First-principles data

At the PBE0-D3(BJ)//ωB97X-D3(BJ) level, the product complex (PC) for the ligand exchange TaF5(g) + Al(CH3)2Cl(g) → TaClF4(g) + Al(CH3)2F(g) (spin multiplicity 1) (remark: not checked against measurements) shows a relative enthalpy ΔH at 298 K (isolated reactants taken as zero) of -131.4 kJ mol⁻¹.
According to PW6B95-D3(BJ)//ωB97X-D3(BJ), the reactant complex of the gas-phase protolysis Ir(EtCp)(cod) + HCl → Ir(cod)Cl + EtCpH (singlet; EtCpH: 1-ethylcyclopentadiene, cod: 1,5-cyclooctadiene) (remark: not checked against measurements) has a relative enthalpy ΔH at 298 K (isolated reactants taken as zero) of -31.1 kJ mol⁻¹.
At the ωB97M-V//ωB97X-D3(BJ) level, an intermediate (INT) between the reactants MoOCl4 + BH3 and the addition product MoH(BH2O)Cl4 in the gas phase (S = 0, new bonds formed and old bonds not yet broken) (remark: not checked against measurements) shows a relative enthalpy ΔH at 298 K (isolated reactants taken as zero) of -27.6 kJ mol⁻¹.
At the PW6B95-D3(BJ)//ωB97X-D3(BJ) level, the reactant complex of the gas-phase abstraction Ir(MeCp)(chd) + H → Ir(cyclo[CH2CHCHCHCHCH])(MeCp) + H2 (doublet; chd: 1,3-cyclohexadiene) (remark: not checked against measurements) shows a relative enthalpy ΔH at 298 K (isolated reactants taken as zero) of -104.4 kJ mol⁻¹.